compound & space group & case & method & remark & result \\
\hline
atomic Si adsorbed on Si-terminated tetragonal MoSi2(112) precovered with 14.5 O per nm² & - & slab area 1.24 × 10⁻¹⁴ cm² per cell & rev-vdW-DF2 & this method missed its lab check on clean surfaces; the surface itself rearranges; the layer rearranges into a higher form than its reference, and a lower one may exist; the layer has a lower arrangement that the search missed; may include a further rebuilding of the surface & formation energy referenced to gas-phase SiH4 and H2 0.86 eV; change in adsorption energy relative to the clean surface (positive = weaker binding) 1.04 eV \\
gas-phase dissociative ionization e⁻ + Co(CO)2(NO)(SMe2) → Co(CO)2(NO)⁺ + Me2S + 2 e⁻ & - & - & ωB97M-V//ωB97X-D3(BJ) & not checked against measurements; far from the other functionals; spin-contaminated & 0 K thermochemical threshold energy 8.32 eV \\
monoclinic HfO2 (-111) surface after fluorination (18.3 × 10¹⁴ F atoms/cm²) & - & C atom (bonded to 2 H, O and C; C-O 1.47 Å, C-C 1.50 Å; one of 3 alike) of intact adsorbed Si(OEt)4, θ = 0.76 nm⁻² & r²SCAN+rVV10 & the surface is metastable, as it has a lower form; a bond of the surface opens & C-H bond length (min) 1.08 Å; largest bonded C–H distance 1.09 Å; perpendicular height above the outermost heavy atom of the adsorbate-free substrate 2.0 Å \\
Ge-substituted BAs (F-43m, 1.56% Ge occupancy on the B site, 5.7×10²⁰ cm⁻³) & - & regularly spaced neutral dopants, constrained to the pristine r2SCAN cell, no SO coupling & DFT (r2SCAN) & not checked against measurements & Fermi level referenced to the CBM in the charged, jellium-compensated undoped cell with as many conduction electrons 0.199 eV \\
a-GaZnO (Ga:Zn = 5:1) & - & Ga atom (bonded to 5 O; 3.24 Å from the defect) at an O vacancy with one H 3.9 Å away (charge +1; as H on metal; the missing O was bonded to 3 Ga; the metals nearest to the vacant site are Ga at 1.8 Å, Ga at 2.1 Å, Ga at 2.4 Å, Ga at 2.9 Å and Ga at 3.2 Å) & DFT (r2SCAN) & not checked against measurements; a learned potential made the glass; without the cell's charged background, about 0.2 eV higher per unit of positive charge; with the core hole its sign may differ & initial-state gallium 1s core-electron binding energy minus its mean value in the film without defects 0.41 eV; defect-induced initial-state shift in the Ga 1s binding energy of the same atom 0.25 eV \\
InGaZnO4 with an amorphous structure & - & Zn atom (bonded to 4 O; 2.86 Å from the defect) at an O vacancy (charge +2; the missing O was bonded to 2 Ga and 1 Zn; nearest metals Zn at 2.1 Å, Ga at 2.4 Å, Zn at 2.9 Å, Ga at 2.9 Å and In at 3.1 Å) & DFT (r2SCAN) & such values missed their lab check; a learned potential made the glass & ⁶⁷Zn quadrupole coupling constant (C_Q) -14.7 MHz; EFG asymmetry parameter η 0.39 \\
HfN & Fm-3m & Fe diffusion via vacancies, substituting for Hf, as a complex with a vacant Hf site & DFT (r2SCAN) & this method missed its lab check & activation energy of diffusion at a fixed vacancy concentration 3.20 eV \\
HfZrO4 & Pc & Ta on the Hf site paired with F on the O site, ordered alloy, ground-state structure in each charge state & hybrid DFT (HSE06) & the pair may not be bound; the supercell may bias an open shell's anisotropy; its two charges lie on unlike sites or axes; not checked against measurements & ε(+2/+1) − E_VBM at ΔV/V = -1.5% (hydrostatic) 4.448 eV; ε(+2/+1) − E_VBM at ΔV/V = +1.5% (hydrostatic) 4.448 eV; defect level E(+2/+1) − Ev, (001) biaxial strain of -2% 4.408 eV; defect level E(+2/+1) − Ev, (001) biaxial strain of +2% 4.500 eV; ε(+2/+1) − E_VBM under [100] uniaxial stress at -1% strain 4.390 eV; ε(+2/+1) − E_VBM under [100] uniaxial stress at +1% strain 4.496 eV \\